Simulation summary

transition-state theory with Eckart tunneling on ωB97M-V//ωB97X-D3(BJ) predicts that the gas-phase reaction HF + cyclo[OSiH2OSiH2] → HOSiH2OSiH2F (second reactant: a molecular model of a siloxane ring of two Si; surface modeled: silica) (remark: not checked against measurements) has a log10 of the high-pressure-limit rate constant (cm³ molecule⁻¹ s⁻¹) at 100 °C of -16.3, a log10 of the high-pressure-limit rate constant (cm³ molecule⁻¹ s⁻¹) at 200 °C of -15.5, a log10 of the high-pressure-limit rate constant (cm³ molecule⁻¹ s⁻¹) at 300 °C of -15.0 and a log10 of the high-pressure-limit rate constant (cm³ molecule⁻¹ s⁻¹) at 400 °C of -14.6. transition-state theory with Eckart tunneling on PW6B95-D3(BJ)//ωB97X-D3(BJ) predicts that the gas-phase ligand-exchange reaction Ga(CH3)3 + SiH2Cl2 → Ga(CH3)2Cl + SiH2ClCH3 (remark: not checked against measurements) has a log10 of the high-pressure-limit rate constant (cm³ molecule⁻¹ s⁻¹) at 100 °C of -27.7, a log10 of the high-pressure-limit rate constant (cm³ molecule⁻¹ s⁻¹) at 200 °C of -25.0, a log10 of the high-pressure-limit rate constant (cm³ molecule⁻¹ s⁻¹) at 300 °C of -23.2 and a log10 of the high-pressure-limit rate constant (cm³ molecule⁻¹ s⁻¹) at 400 °C of -21.9. transition-state theory with Eckart tunneling on ωB97M-V//ωB97X-D3(BJ) predicts that the gas-phase oxidative addition Ir(MeCp) + NH3 → IrH(MeCp)(NH2) (remark: this method missed its lab check on rates; in ωB97M-V at 300 °C it's limited by collisions, so only an upper bound; needs a change of spin, so may be far slower; overstated, as the saddle lies below the reactants; may be far slower at low pressure; strong spin-orbit coupling is left out) has a triplet-channel log₁₀[k∞(100 °C)/(cm³ molecule⁻¹ s⁻¹)] of -9.3, a triplet-channel log₁₀[k∞(200 °C)/(cm³ molecule⁻¹ s⁻¹)] of -9.2, a triplet-channel log₁₀[k∞(300 °C)/(cm³ molecule⁻¹ s⁻¹)] of -9.2 and a triplet-channel log₁₀[k∞(400 °C)/(cm³ molecule⁻¹ s⁻¹)] of -9.2. transition-state theory with Eckart tunneling on PBE0-D3(BJ)//ωB97X-D3(BJ) predicts that the gas-phase reaction Hf(CH3O)(MeCp)2(CH3) + HOSiH2OSiH2OH → Hf(OSiH2OSiH2OH)(MeCp)2(CH3) + CH3OH (second reactant: a molecular model of a pair of neighbouring silanols; surface modeled: silica) (remark: not checked against measurements; a proton relay through the neighboring OH wasn't searched, and can be far lower; overstated, as the saddle lies below the reactants) has a log10 of the high-pressure-limit rate constant (cm³ molecule⁻¹ s⁻¹) at 100 °C of -15.0, a log10 of the high-pressure-limit rate constant (cm³ molecule⁻¹ s⁻¹) at 200 °C of -15.7, a log10 of the high-pressure-limit rate constant (cm³ molecule⁻¹ s⁻¹) at 300 °C of -16.2 and a log10 of the high-pressure-limit rate constant (cm³ molecule⁻¹ s⁻¹) at 400 °C of -16.4. transition-state theory with Eckart tunneling on PBE0-D3(BJ)//ωB97X-D3(BJ) predicts that the gas-phase abstraction PtCl2(CO)2 + H → PtCl(CO)2 + HCl (remark: not checked against measurements; in ωB97M-V at 300 °C it's limited by collisions, so only an upper bound; overstated, as the saddle lies below the reactants; strong spin-orbit coupling is left out) has a log10 of the high-pressure-limit rate constant (cm³ molecule⁻¹ s⁻¹) at 100 °C of -8.7, a log10 of the high-pressure-limit rate constant (cm³ molecule⁻¹ s⁻¹) at 200 °C of -8.6, a log10 of the high-pressure-limit rate constant (cm³ molecule⁻¹ s⁻¹) at 300 °C of -8.6 and a log10 of the high-pressure-limit rate constant (cm³ molecule⁻¹ s⁻¹) at 400 °C of -8.5. transition-state theory with Eckart tunneling on PBE0-D3(BJ)//ωB97X-D3(BJ) predicts that the gas-phase reaction Al(CH3)3 + SiF(OH)(OSiH3)2 → Al(OSiF(OSiH3)2)(CH3)2 + CH4 (second reactant: a molecular model of a silanol beside a fluoride; surface modeled: silica) (remark: not checked against measurements; overstated, as the saddle lies below the reactants) has a log10 of the high-pressure-limit rate constant (cm³ molecule⁻¹ s⁻¹) at 100 °C of -11.9, a log10 of the high-pressure-limit rate constant (cm³ molecule⁻¹ s⁻¹) at 200 °C of -12.8, a log10 of the high-pressure-limit rate constant (cm³ molecule⁻¹ s⁻¹) at 300 °C of -13.4 and a log10 of the high-pressure-limit rate constant (cm³ molecule⁻¹ s⁻¹) at 400 °C of -13.7. transition-state theory with Eckart tunneling on PBE0-D3(BJ)//ωB97X-D3(BJ) predicts that the gas-phase protolysis MoCl5 + CH3CH(CH3)OH → Mo(CH3CH(CH3)O)Cl4 + HCl (remark: the same calculation in ωB97M-V missed its lab check on rates) has a log10 of the high-pressure-limit rate constant (cm³ molecule⁻¹ s⁻¹) at 100 °C of -14.5, a log10 of the high-pressure-limit rate constant (cm³ molecule⁻¹ s⁻¹) at 200 °C of -14.7, a log10 of the high-pressure-limit rate constant (cm³ molecule⁻¹ s⁻¹) at 300 °C of -14.9 and a log10 of the high-pressure-limit rate constant (cm³ molecule⁻¹ s⁻¹) at 400 °C of -14.9. transition-state theory with Eckart tunneling on PBE0-D3(BJ)//ωB97X-D3(BJ) predicts that the protolytic elimination of HI from TiI4 + HCl to form TiClI3 in the gas phase (remark: the same calculation in ωB97M-V missed its lab check on rates) has a log10 of the high-pressure-limit rate constant (cm³ molecule⁻¹ s⁻¹) at 100 °C of -18.2, a log10 of the high-pressure-limit rate constant (cm³ molecule⁻¹ s⁻¹) at 200 °C of -16.9, a log10 of the high-pressure-limit rate constant (cm³ molecule⁻¹ s⁻¹) at 300 °C of -15.9 and a log10 of the high-pressure-limit rate constant (cm³ molecule⁻¹ s⁻¹) at 400 °C of -15.2. transition-state theory with Eckart tunneling on ωB97M-V//ωB97X-D3(BJ) gives the gas-phase reaction HfCpCl3 + Si(NH2)(OSiH3)3 → Hf(NH2)CpCl2 + SiCl(OSiH3)3 (second reactant: a molecular model of an amino group on oxide; surface modeled: silicon oxynitride) (remark: not checked against measurements; another of the model's groups binds in the highest saddle, which may lie too low) a log10 of the high-pressure-limit rate constant (cm³ molecule⁻¹ s⁻¹) at 100 °C of -23.1, a log10 of the high-pressure-limit rate constant (cm³ molecule⁻¹ s⁻¹) at 200 °C of -22.4, a log10 of the high-pressure-limit rate constant (cm³ molecule⁻¹ s⁻¹) at 300 °C of -21.8 and a log10 of the high-pressure-limit rate constant (cm³ molecule⁻¹ s⁻¹) at 400 °C of -21.4. transition-state theory with Eckart tunneling on PW6B95-D3(BJ)//ωB97X-D3(BJ) gives the gas-phase protolysis NbF5 + HI → NbF4I + HF (remark: the same calculation in ωB97M-V missed its lab check on rates) a log10 of the high-pressure-limit rate constant (cm³ molecule⁻¹ s⁻¹) at 100 °C of -19.4, a log10 of the high-pressure-limit rate constant (cm³ molecule⁻¹ s⁻¹) at 200 °C of -18.1, a log10 of the high-pressure-limit rate constant (cm³ molecule⁻¹ s⁻¹) at 300 °C of -17.1 and a log10 of the high-pressure-limit rate constant (cm³ molecule⁻¹ s⁻¹) at 400 °C of -16.5. transition-state theory with Eckart tunneling on PW6B95-D3(BJ)//ωB97X-D3(BJ) predicts that the gas-phase ligand exchange Rh(cod)Cp + AlCl3 → Rh(cod)Cl + AlCpCl2 (cod: 1,5-cyclooctadiene) (remark: not checked against measurements; in ωB97M-V at 300 °C it's limited by the products' separation, so only an upper bound; overstated, as the saddle lies below the reactants) has a log10 of the high-pressure-limit rate constant (cm³ molecule⁻¹ s⁻¹) at 100 °C of -24.2, a log10 of the high-pressure-limit rate constant (cm³ molecule⁻¹ s⁻¹) at 200 °C of -20.7, a log10 of the high-pressure-limit rate constant (cm³ molecule⁻¹ s⁻¹) at 300 °C of -18.4 and a log10 of the high-pressure-limit rate constant (cm³ molecule⁻¹ s⁻¹) at 400 °C of -16.8. transition-state theory with Eckart tunneling on PBE0-D3(BJ)//ωB97X-D3(BJ) gives the gas-phase reaction MoO2Br2 + SiH(OSiH3)3 → MoO2(Si(OSiH3)3)Br + HBr (second reactant: a molecular model of a hydride; surface modeled: silica) (remark: not checked against measurements; another of the model's groups binds in the highest saddle, which may lie too low) a log10 of the high-pressure-limit rate constant (cm³ molecule⁻¹ s⁻¹) at 100 °C of -36.1, a log10 of the high-pressure-limit rate constant (cm³ molecule⁻¹ s⁻¹) at 200 °C of -31.9, a log10 of the high-pressure-limit rate constant (cm³ molecule⁻¹ s⁻¹) at 300 °C of -29.1 and a log10 of the high-pressure-limit rate constant (cm³ molecule⁻¹ s⁻¹) at 400 °C of -27.1. transition-state theory with Eckart tunneling on PW6B95-D3(BJ)//ωB97X-D3(BJ) gives the protonolysis reaction WCl5 + (CH3)3CNH2 → W((CH3)3CNH)Cl4 + HCl in the gas phase (remark: the same calculation in ωB97M-V missed its lab check on rates; strong spin-orbit coupling is left out) a log10 of the high-pressure-limit rate constant (cm³ molecule⁻¹ s⁻¹) at 100 °C of -17.3, a log10 of the high-pressure-limit rate constant (cm³ molecule⁻¹ s⁻¹) at 200 °C of -16.9, a log10 of the high-pressure-limit rate constant (cm³ molecule⁻¹ s⁻¹) at 300 °C of -16.5 and a log10 of the high-pressure-limit rate constant (cm³ molecule⁻¹ s⁻¹) at 400 °C of -16.2. transition-state theory with Eckart tunneling on ωB97M-V//ωB97X-D3(BJ) predicts that the gas-phase reaction Hf(CH3O)3Cp + Si(NH2)4 → Hf(CH3O)2(NH2)Cp + Si(NH2)3(OCH3) (second reactant: a molecular model of an amino group; surface modeled: silicon nitride) (remark: not checked against measurements; another of the model's groups binds in the highest saddle, which may lie too low; overstated, as the saddle lies below the reactants) has a log10 of the high-pressure-limit rate constant (cm³ molecule⁻¹ s⁻¹) at 100 °C of -15.2, a log10 of the high-pressure-limit rate constant (cm³ molecule⁻¹ s⁻¹) at 200 °C of -15.6, a log10 of the high-pressure-limit rate constant (cm³ molecule⁻¹ s⁻¹) at 300 °C of -15.8 and a log10 of the high-pressure-limit rate constant (cm³ molecule⁻¹ s⁻¹) at 400 °C of -15.9. transition-state theory with Eckart tunneling on ωB97M-V//ωB97X-D3(BJ) gives the gas-phase reaction MoO2Br2 + Si(OCH3)(OSiH3)3 → MoO2(CH3O)Br + SiBr(OSiH3)3 (second reactant: a molecular model of a methoxy group; surface modeled: silica) (remark: not checked against measurements; part of the path wasn't followed, so the barrier may be higher) a log10 of the high-pressure-limit rate constant (cm³ molecule⁻¹ s⁻¹) at 100 °C of -27.4, a log10 of the high-pressure-limit rate constant (cm³ molecule⁻¹ s⁻¹) at 200 °C of -25.3, a log10 of the high-pressure-limit rate constant (cm³ molecule⁻¹ s⁻¹) at 300 °C of -23.9 and a log10 of the high-pressure-limit rate constant (cm³ molecule⁻¹ s⁻¹) at 400 °C of -22.8. transition-state theory with Eckart tunneling on ωB97M-V//ωB97X-D3(BJ) predicts that the gas-phase ligand exchange Pt(CH2CHCH2)2 + AlCl3 → Pt(CH2CHCH2)Cl + Al(CH2CHCH2)Cl2 (remark: not checked against measurements; in ωB97M-V at 300 °C it's limited by the products' separation, so only an upper bound; overstated, as the saddle lies below the reactants) has a log10 of the high-pressure-limit rate constant (cm³ molecule⁻¹ s⁻¹) at 100 °C of -23.7, a log10 of the high-pressure-limit rate constant (cm³ molecule⁻¹ s⁻¹) at 200 °C of -20.3, a log10 of the high-pressure-limit rate constant (cm³ molecule⁻¹ s⁻¹) at 300 °C of -18.1 and a log10 of the high-pressure-limit rate constant (cm³ molecule⁻¹ s⁻¹) at 400 °C of -16.5.